Relaxed structures from a DFT study of Mn on Ga's site at the threading edge (a-type) dislocation in GaN (P63mc)

They can include metastable forms and reference structures, such as a clean host or a free molecule. Learned potentials proposed many of the starting structures, and made any amorphous part.

The defect in the dipole's cell (Ga339MnN340, charge +1, net moment 3 μB), relaxed in r2SCAN:
680
Lattice="27.1075 0 -0.0001 1.6682 27.6389 -0.0003 0 0 10.3674" pbc="T T T"
Ga 19.449 0.186 0
Ga 22.814 0.202 0
Ga 16.049 0.343 0.002
Ga 26.222 0.368 0.002
Ga 12.656 0.536 0.001
Ga 2.522 0.553 0.002
Ga 5.915 0.706 0.001
Ga 9.272 0.703 0.001
Ga 7.602 3.472 -0.001
Ga 24.22 13.971 -0.001
Ga 22.7 16.654 0.002
Ga 19.704 16.756 0
Ga 18.392 19.745 0.005
Ga 26.988 19.879 0.001
Ga 15.392 19.967 0.001
Ga 2.948 20.056 0
Ga 12.314 20.107 0
Ga 6.065 20.154 -0.001
Ga 9.197 20.171 -0.001
Ga 17.315 22.624 0.001
Ga 7.612 22.914 -0.001
Ga 10.842 22.897 -0.001
Ga 22.823 25.06 0.006
Ga 19.298 25.22 0.008
Ga 26.293 25.267 0.007
Ga 15.904 25.41 0
Ga 2.586 25.458 0.002
Ga 5.938 25.597 0
Ga 9.249 25.641 0
Ga 12.558 25.574 0
Ga 21.258 19.3 0.124
N 20.368 22.537 1.704
N 18.035 8.448 1.946
N 21.159 8.388 1.946
N 24.293 8.417 1.946
N 27.403 8.538 1.944
N 14.944 8.59 1.943
N 3.332 8.754 1.935
N 11.929 8.803 1.932
N 6.156 9.16 1.887
N 9.113 9.192 1.882
N 19.643 11.205 1.939
N 22.703 11.178 1.938
N 16.612 11.344 1.939
N 25.753 11.272 1.938
N 1.65 11.478 1.935
N 13.62 11.548 1.935
N 4.583 11.788 1.92
N 10.688 11.827 1.918
N 7.632 11.929 1.913
N 21.182 13.958 1.931
N 24.204 14.002 1.931
N 18.179 14.094 1.935
N 27.194 14.204 1.934
N 15.198 14.305 1.937
N 3.053 14.475 1.932
N 12.223 14.528 1.931
N 6.094 14.634 1.928
N 9.177 14.65 1.928
N 22.685 16.718 1.921
N 19.723 16.825 1.928
N 25.654 16.908 1.928
N 16.762 17.06 1.938
N 1.512 17.188 1.938
N 13.77 17.259 1.938
N 4.552 17.355 1.937
N 7.637 17.42 1.937
N 10.723 17.387 1.938
N 21.26 19.627 1.932
N 24.087 19.568 1.903
N 18.382 19.79 1.934
N 27.002 19.893 1.941
N 15.387 19.985 1.943
N 2.953 20.065 1.942
N 12.314 20.116 1.944
N 6.066 20.158 1.943
N 9.197 20.176 1.944
N 24.98 22.495 1.944
N 28.244 22.701 1.949
N 19.448 0.146 1.971
N 22.8 0.157 1.971
N 16.059 0.299 1.968
N 26.215 0.328 1.966
N 2.518 0.517 1.964
N 12.662 0.503 1.966
N 5.915 0.683 1.969
N 9.274 0.681 1.97
N 17.82 2.921 1.963
N 21.131 2.873 1.962
N 24.451 2.92 1.963
N 0.722 3.067 1.962
N 14.464 3.069 1.963
N 4.141 3.263 1.967
N 11.058 3.274 1.967
N 7.602 3.461 1.98
N 19.519 5.629 1.956
N 22.769 5.621 1.955
N 16.257 5.715 1.957
N 26.043 5.692 1.957
N 2.264 5.85 1.96
N 12.946 5.88 1.96
N 5.685 6.121 1.972
N 9.534 6.156 1.97
N 17.291 22.621 1.958
N 4.378 22.838 1.952
N 14.065 22.792 1.954
N 7.613 22.905 1.953
N 10.84 22.889 1.954
N 22.794 24.99 1.985
N 19.31 25.164 1.977
N 26.287 25.229 1.971
N 2.585 25.428 1.962
N 15.906 25.383 1.964
N 5.936 25.575 1.961
N 9.249 25.622 1.962
N 12.56 25.554 1.962
Ga 18.812 21.569 2.548
Ga 19.467 2.015 2.592
Ga 22.797 2.021 2.593
Ga 16.108 2.151 2.592
Ga 26.173 2.167 2.593
Ga 12.716 2.347 2.594
Ga 2.471 2.354 2.596
Ga 5.9 2.539 2.598
Ga 9.3 2.541 2.597
Ga 21.141 4.723 2.59
Ga 17.867 4.772 2.59
Ga 24.421 4.767 2.59
Ga 0.637 4.902 2.591
Ga 14.559 4.911 2.589
Ga 4.03 5.096 2.596
Ga 11.176 5.114 2.594
Ga 7.595 5.324 2.633
Ga 19.578 7.473 2.591
Ga 22.736 7.463 2.591
Ga 25.89 7.531 2.591
Ga 16.438 7.557 2.591
Ga 1.903 7.672 2.592
Ga 13.343 7.705 2.591
Ga 4.929 7.882 2.592
Ga 10.338 7.913 2.589
Ga 21.166 10.222 2.591
Ga 18.086 10.285 2.591
Ga 24.257 10.251 2.591
Ga 15.047 10.431 2.589
Ga 27.321 10.375 2.59
Ga 3.223 10.591 2.586
Ga 12.053 10.641 2.584
Ga 6.14 10.952 2.584
Ga 9.138 10.976 2.582
Ga 19.645 13.029 2.589
Ga 22.706 12.999 2.589
Ga 25.757 13.098 2.588
Ga 16.625 13.179 2.588
Ga 1.651 13.313 2.586
Ga 13.639 13.388 2.585
Ga 4.615 13.598 2.587
Ga 10.669 13.635 2.586
Ga 7.639 13.724 2.586
Ga 21.177 15.763 2.587
Ga 24.223 15.812 2.586
Ga 18.174 15.92 2.585
Ga 27.218 16.029 2.587
Ga 15.201 16.143 2.587
Ga 3.08 16.298 2.588
Ga 6.111 16.449 2.588
Ga 12.21 16.351 2.588
Ga 9.172 16.465 2.588
Ga 22.653 18.518 2.577
Ga 19.776 18.653 2.577
Ga 25.643 18.71 2.593
Ga 16.819 18.891 2.594
Ga 1.481 19.018 2.591
Ga 13.809 19.09 2.59
Ga 4.536 19.18 2.59
Ga 7.636 19.244 2.589
Ga 10.739 19.213 2.589
Ga 26.729 21.704 2.593
Ga 15.616 21.804 2.586
Ga 2.804 21.888 2.588
Ga 12.42 21.944 2.588
Ga 6.015 21.987 2.588
Ga 9.22 22.005 2.588
Ga 21.008 24.249 2.573
Ga 24.638 24.297 2.608
Ga 17.526 24.442 2.592
Ga 28.055 24.52 2.593
Ga 14.182 24.623 2.589
Ga 4.299 24.668 2.59
Ga 7.602 24.74 2.59
Ga 10.884 24.725 2.59
Ga 22.795 26.9 2.597
Ga 19.384 27.032 2.594
Ga 26.222 27.068 2.595
Ga 15.976 27.222 2.593
Ga 2.527 27.259 2.594
Ga 5.916 27.416 2.593
Ga 12.597 27.399 2.592
Ga 9.26 27.469 2.593
Ga 7.644 8.446 2.714
Ga 23.815 21.227 2.723
N 21.142 4.733 4.548
N 17.871 4.783 4.548
N 24.419 4.782 4.548
N 0.631 4.924 4.549
N 14.567 4.929 4.549
N 19.581 7.47 4.538
N 22.734 7.463 4.538
N 25.883 7.53 4.536
N 16.448 7.55 4.535
N 1.886 7.663 4.53
N 13.365 7.691 4.529
N 4.898 7.857 4.52
N 10.377 7.884 4.517
N 7.649 8.15 4.507
N 21.166 10.212 4.532
N 24.261 10.241 4.532
N 18.082 10.271 4.532
N 15.042 10.412 4.53
N 27.329 10.358 4.53
N 3.234 10.572 4.525
N 12.048 10.621 4.524
N 6.158 10.907 4.502
N 9.126 10.935 4.499
N 19.636 13.011 4.526
N 22.71 12.984 4.526
N 25.774 13.078 4.525
N 16.61 13.157 4.527
N 1.67 13.294 4.526
N 13.626 13.368 4.527
N 4.633 13.574 4.518
N 10.656 13.612 4.518
N 7.642 13.703 4.513
N 21.174 15.736 4.517
N 24.247 15.781 4.516
N 18.154 15.89 4.521
N 27.229 16.016 4.526
N 15.195 16.127 4.53
N 3.093 16.281 4.527
N 12.202 16.334 4.528
N 6.117 16.435 4.525
N 9.169 16.451 4.525
N 22.7 18.439 4.485
N 19.746 18.587 4.499
N 25.617 18.717 4.522
N 16.845 18.887 4.535
N 1.473 19.006 4.534
N 13.819 19.079 4.535
N 4.534 19.172 4.534
N 7.637 19.238 4.534
N 10.742 19.205 4.535
N 23.527 21.329 4.545
N 18.919 21.595 4.518
N 15.655 21.807 4.549
N 2.788 21.893 4.546
N 12.436 21.947 4.546
N 6.011 21.992 4.544
N 9.225 22.01 4.544
N 20.994 24.202 4.537
N 19.467 2.029 4.557
N 22.797 2.038 4.557
N 16.109 2.175 4.554
N 26.172 2.197 4.554
N 2.47 2.386 4.558
N 12.719 2.374 4.558
N 5.902 2.562 4.567
N 9.3 2.56 4.567
N 4.026 5.123 4.558
N 11.183 5.137 4.557
N 7.601 5.332 4.591
N 26.668 21.711 4.552
N 24.617 24.323 4.573
N 17.548 24.461 4.561
N 28.042 24.539 4.557
N 14.193 24.638 4.554
N 4.294 24.687 4.553
N 10.889 24.738 4.552
N 7.603 24.755 4.552
N 22.788 26.902 4.57
N 19.385 27.053 4.558
N 26.218 27.098 4.56
N 15.981 27.247 4.558
N 2.524 27.29 4.556
N 5.917 27.441 4.558
N 12.599 27.42 4.558
N 9.261 27.488 4.558
Ga 19.45 0.185 5.19
Ga 22.811 0.193 5.186
Ga 16.045 0.346 5.189
Ga 26.222 0.367 5.187
Ga 12.654 0.538 5.186
Ga 2.522 0.553 5.186
Ga 5.915 0.706 5.185
Ga 9.272 0.703 5.185
Ga 17.818 2.949 5.182
Ga 21.133 2.898 5.182
Ga 24.456 2.949 5.182
Ga 0.724 3.101 5.182
Ga 14.459 3.103 5.181
Ga 4.142 3.299 5.182
Ga 11.055 3.31 5.181
Ga 7.602 3.472 5.183
Ga 19.521 5.64 5.179
Ga 22.77 5.633 5.179
Ga 16.26 5.727 5.176
Ga 26.041 5.706 5.177
Ga 2.259 5.865 5.173
Ga 12.95 5.893 5.17
Ga 5.687 6.148 5.169
Ga 9.527 6.188 5.166
Ga 18.035 8.439 5.18
Ga 21.16 8.382 5.181
Ga 24.293 8.41 5.18
Ga 27.402 8.526 5.18
Ga 14.949 8.574 5.179
Ga 3.327 8.735 5.179
Ga 11.938 8.781 5.176
Ga 6.192 9.104 5.158
Ga 9.087 9.136 5.154
Ga 19.638 11.186 5.182
Ga 22.707 11.161 5.182
Ga 16.601 11.321 5.18
Ga 25.765 11.252 5.181
Ga 1.664 11.457 5.178
Ga 13.61 11.524 5.176
Ga 4.606 11.759 5.173
Ga 10.669 11.798 5.172
Ga 7.635 11.903 5.17
Ga 21.179 13.926 5.183
Ga 24.221 13.969 5.182
Ga 18.162 14.06 5.181
Ga 27.214 14.183 5.179
Ga 15.182 14.28 5.179
Ga 3.076 14.451 5.178
Ga 12.205 14.504 5.178
Ga 6.105 14.616 5.177
Ga 9.171 14.633 5.177
Ga 22.706 16.649 5.183
Ga 19.703 16.756 5.185
Ga 25.666 16.896 5.181
Ga 16.752 17.036 5.183
Ga 1.529 17.166 5.181
Ga 13.758 17.238 5.183
Ga 4.563 17.34 5.181
Ga 7.639 17.408 5.18
Ga 10.716 17.372 5.181
Ga 24.046 19.596 5.179
Ga 18.424 19.771 5.192
Ga 26.991 19.878 5.184
Ga 15.398 19.968 5.189
Ga 2.95 20.056 5.184
Ga 12.318 20.106 5.185
Ga 6.066 20.154 5.183
Ga 9.198 20.171 5.183
Ga 24.917 22.484 5.184
Ga 17.315 22.631 5.193
Ga 28.227 22.707 5.182
Ga 4.375 22.848 5.183
Ga 14.075 22.799 5.186
Ga 7.614 22.914 5.183
Ga 10.844 22.896 5.183
Ga 22.817 25.031 5.198
Ga 19.28 25.233 5.197
Ga 26.294 25.266 5.192
Ga 15.897 25.414 5.191
Ga 2.587 25.458 5.187
Ga 5.938 25.597 5.184
Ga 9.249 25.64 5.184
Ga 12.556 25.575 5.185
Ga 21.27 19.254 5.334
Ga 20.436 22.535 5.333
N 26.214 0.327 7.149
N 2.518 0.516 7.148
N 17.819 2.925 7.147
N 21.132 2.876 7.146
N 24.451 2.921 7.146
N 0.722 3.066 7.146
N 14.46 3.075 7.146
N 19.519 5.63 7.139
N 22.77 5.621 7.139
N 16.256 5.717 7.141
N 26.044 5.692 7.14
N 2.265 5.849 7.144
N 12.944 5.883 7.143
N 18.034 8.447 7.129
N 21.16 8.387 7.13
N 24.293 8.416 7.129
N 27.404 8.537 7.127
N 14.944 8.59 7.127
N 3.332 8.754 7.119
N 11.928 8.804 7.116
N 6.156 9.16 7.07
N 9.113 9.192 7.066
N 19.643 11.202 7.122
N 22.704 11.175 7.122
N 16.611 11.342 7.122
N 25.755 11.269 7.121
N 1.651 11.478 7.119
N 13.62 11.549 7.119
N 4.583 11.788 7.104
N 10.687 11.828 7.102
N 7.632 11.929 7.097
N 21.181 13.95 7.114
N 24.208 13.992 7.114
N 18.176 14.087 7.118
N 27.195 14.205 7.118
N 15.198 14.306 7.12
N 3.053 14.475 7.115
N 12.223 14.529 7.115
N 6.094 14.635 7.112
N 9.177 14.65 7.112
N 22.696 16.689 7.102
N 19.716 16.806 7.112
N 25.653 16.911 7.114
N 16.764 17.062 7.121
N 1.512 17.189 7.121
N 13.77 17.261 7.122
N 4.553 17.355 7.121
N 7.637 17.42 7.121
N 10.723 17.387 7.121
N 21.273 19.544 7.126
N 24.078 19.571 7.097
N 18.399 19.805 7.119
N 27 19.894 7.123
N 15.391 19.987 7.127
N 2.952 20.065 7.126
N 12.316 20.116 7.128
N 6.065 20.158 7.127
N 9.198 20.176 7.128
N 24.955 22.488 7.14
N 17.319 22.612 7.146
N 28.234 22.698 7.137
N 4.375 22.837 7.137
N 14.072 22.79 7.139
N 7.613 22.904 7.137
N 10.842 22.889 7.138
N 2.583 25.426 7.146
N 5.935 25.574 7.145
N 9.25 25.622 7.146
N 12.561 25.554 7.147
N 19.447 0.157 7.157
N 22.8 0.159 7.154
N 16.051 0.316 7.151
N 12.661 0.504 7.15
N 5.914 0.683 7.153
N 9.274 0.681 7.154
N 4.141 3.262 7.15
N 11.057 3.275 7.15
N 7.602 3.46 7.164
N 5.685 6.12 7.155
N 9.533 6.156 7.154
N 20.525 22.465 7.177
N 22.786 24.996 7.171
N 19.301 25.209 7.16
N 26.283 25.226 7.156
N 15.908 25.383 7.15
Ga 19.468 2.019 7.776
Ga 22.797 2.021 7.775
Ga 16.104 2.159 7.777
Ga 26.173 2.167 7.777
Ga 12.716 2.348 7.778
Ga 2.471 2.353 7.779
Ga 5.9 2.539 7.782
Ga 9.299 2.541 7.781
Ga 21.142 4.724 7.774
Ga 17.867 4.774 7.773
Ga 24.422 4.767 7.774
Ga 0.637 4.901 7.775
Ga 14.557 4.914 7.773
Ga 4.03 5.096 7.78
Ga 11.175 5.114 7.778
Ga 7.595 5.324 7.817
Ga 19.578 7.473 7.775
Ga 22.736 7.463 7.775
Ga 25.891 7.531 7.775
Ga 16.438 7.558 7.774
Ga 1.903 7.671 7.776
Ga 13.342 7.706 7.774
Ga 4.93 7.882 7.776
Ga 10.338 7.914 7.773
Ga 21.166 10.221 7.774
Ga 24.258 10.249 7.774
Ga 18.085 10.284 7.774
Ga 15.046 10.431 7.773
Ga 27.323 10.373 7.774
Ga 3.223 10.591 7.77
Ga 12.053 10.642 7.768
Ga 6.14 10.952 7.768
Ga 9.138 10.977 7.766
Ga 19.643 13.025 7.773
Ga 22.707 12.995 7.772
Ga 25.76 13.093 7.772
Ga 16.623 13.176 7.771
Ga 1.652 13.313 7.769
Ga 13.639 13.389 7.769
Ga 4.615 13.598 7.771
Ga 10.669 13.635 7.77
Ga 7.64 13.724 7.769
Ga 21.177 15.755 7.768
Ga 24.231 15.799 7.771
Ga 18.169 15.912 7.769
Ga 27.218 16.031 7.771
Ga 15.202 16.145 7.77
Ga 3.08 16.299 7.772
Ga 6.111 16.449 7.772
Ga 12.211 16.352 7.772
Ga 9.172 16.465 7.772
Ga 22.664 18.481 7.766
Ga 19.773 18.635 7.762
Ga 25.638 18.718 7.775
Ga 16.831 18.9 7.769
Ga 1.479 19.019 7.774
Ga 13.813 19.092 7.774
Ga 4.535 19.181 7.773
Ga 7.636 19.245 7.772
Ga 10.74 19.213 7.773
Ga 18.896 21.585 7.758
Ga 26.708 21.702 7.776
Ga 15.636 21.807 7.768
Ga 2.799 21.887 7.772
Ga 12.425 21.944 7.771
Ga 6.013 21.987 7.771
Ga 9.221 22.005 7.772
Ga 20.977 24.223 7.775
Ga 24.624 24.299 7.788
Ga 17.544 24.443 7.769
Ga 28.051 24.518 7.777
Ga 14.186 24.623 7.774
Ga 4.297 24.667 7.774
Ga 7.602 24.739 7.774
Ga 10.885 24.725 7.774
Ga 22.79 26.899 7.776
Ga 19.375 27.044 7.778
Ga 26.219 27.067 7.778
Ga 15.977 27.223 7.777
Ga 2.526 27.258 7.777
Ga 5.916 27.416 7.776
Ga 12.598 27.399 7.776
Ga 9.26 27.468 7.776
Ga 7.644 8.446 7.897
Ga 23.725 21.241 7.886
N 19.466 2.033 9.742
N 22.801 2.045 9.74
N 16.108 2.176 9.74
N 26.173 2.198 9.738
N 2.47 2.386 9.741
N 12.719 2.373 9.742
N 21.142 4.735 9.732
N 17.871 4.784 9.732
N 24.42 4.784 9.732
N 0.632 4.925 9.733
N 14.567 4.929 9.733
N 4.026 5.123 9.742
N 11.183 5.136 9.741
N 19.581 7.471 9.722
N 22.734 7.463 9.722
N 25.884 7.531 9.719
N 16.448 7.551 9.719
N 1.886 7.664 9.714
N 13.365 7.691 9.713
N 4.897 7.858 9.704
N 10.377 7.884 9.701
N 7.649 8.15 9.69
N 21.166 10.213 9.716
N 24.261 10.241 9.716
N 18.082 10.271 9.716
N 15.042 10.411 9.714
N 27.329 10.359 9.714
N 3.233 10.573 9.709
N 12.047 10.62 9.707
N 6.157 10.908 9.685
N 9.125 10.935 9.683
N 19.636 13.01 9.71
N 22.711 12.984 9.71
N 25.773 13.079 9.71
N 16.61 13.155 9.712
N 1.669 13.295 9.71
N 13.624 13.366 9.711
N 4.633 13.574 9.702
N 10.655 13.612 9.701
N 7.642 13.703 9.697
N 21.174 15.735 9.701
N 24.243 15.784 9.703
N 18.153 15.887 9.707
N 27.226 16.019 9.709
N 15.189 16.121 9.713
N 3.092 16.281 9.711
N 12.2 16.333 9.711
N 6.116 16.435 9.709
N 9.168 16.451 9.709
N 22.69 18.443 9.682
N 19.738 18.582 9.69
N 25.61 18.724 9.705
N 16.824 18.869 9.711
N 1.47 19.007 9.718
N 13.813 19.077 9.719
N 4.532 19.173 9.718
N 7.635 19.238 9.718
N 10.739 19.205 9.718
N 23.477 21.345 9.732
N 26.655 21.711 9.735
N 15.648 21.805 9.731
N 2.783 21.893 9.73
N 12.432 21.947 9.729
N 6.009 21.992 9.728
N 9.223 22.01 9.728
N 17.557 24.455 9.743
N 28.041 24.54 9.741
N 14.194 24.638 9.739
N 4.293 24.687 9.737
N 10.889 24.739 9.736
N 7.603 24.755 9.735
N 19.382 27.054 9.749
N 26.22 27.101 9.743
N 15.982 27.246 9.742
N 2.525 27.29 9.74
N 5.917 27.441 9.741
N 12.599 27.42 9.742
N 9.261 27.488 9.742
N 5.902 2.562 9.751
N 9.3 2.56 9.751
N 7.601 5.332 9.775
N 18.872 21.545 9.754
N 21.02 24.275 9.777
N 24.615 24.33 9.755
N 22.799 26.925 9.751
Ga 9.527 6.188 10.35
Ga 6.192 9.104 10.342
Ga 9.087 9.136 10.338
Mn 20.525 22.466 10.278
Ga 17.818 2.95 10.365
Ga 21.134 2.899 10.365
Ga 24.458 2.952 10.365
Ga 0.725 3.101 10.366
Ga 14.459 3.103 10.365
Ga 4.142 3.299 10.366
Ga 11.056 3.309 10.364
Ga 19.52 5.64 10.362
Ga 22.77 5.633 10.363
Ga 16.26 5.727 10.36
Ga 26.042 5.708 10.361
Ga 2.26 5.865 10.357
Ga 12.95 5.893 10.354
Ga 5.687 6.148 10.353
Ga 18.035 8.439 10.364
Ga 21.16 8.382 10.364
Ga 24.293 8.411 10.364
Ga 27.402 8.527 10.364
Ga 14.948 8.573 10.363
Ga 3.327 8.735 10.363
Ga 11.938 8.78 10.36
Ga 19.638 11.185 10.365
Ga 22.707 11.161 10.366
Ga 16.601 11.32 10.364
Ga 25.765 11.253 10.365
Ga 1.663 11.457 10.362
Ga 13.61 11.523 10.36
Ga 4.606 11.759 10.356
Ga 10.669 11.798 10.355
Ga 7.634 11.903 10.354
Ga 21.179 13.926 10.366
Ga 18.162 14.059 10.365
Ga 27.213 14.185 10.363
Ga 15.18 14.277 10.362
Ga 3.075 14.451 10.362
Ga 12.205 14.503 10.362
Ga 6.105 14.617 10.36
Ga 9.171 14.633 10.36
Ga 25.662 16.9 10.363
Ga 16.745 17.027 10.365
Ga 1.527 17.167 10.365
Ga 13.756 17.237 10.366
Ga 4.562 17.34 10.365
Ga 7.638 17.408 10.364
Ga 10.715 17.372 10.365
Ga 24.039 19.606 10.353
Ga 24.903 22.487 10.355
Ga 28.22 22.707 10.362
Ga 4.372 22.848 10.366
Ga 14.073 22.798 10.366
